Calculated properties

F-covered Ru(0001) at a coverage of 4.0 F atoms/nm², starting from the clean surface, 0.76 nm² cell / r2SCAN+rVV10 (remark: from a provisional projection) / mean F-Ru ICOHP (added F bonded to 3 Ru, in an fcc hollow): -1.37 eV / mean F-Ru bond order ICOBI (added F bonded to 3 Ru, in an fcc hollow): 0.16